Calculated properties

r²SCAN gives Ca3Mg2Pd3 (P63/mcm) a spectral width of the hyperbolic regime of 0.00 eV and a mean imaginary dielectric constant ε₂ due to interband transitions at wavelengths of 800 to 2500 nm of 46.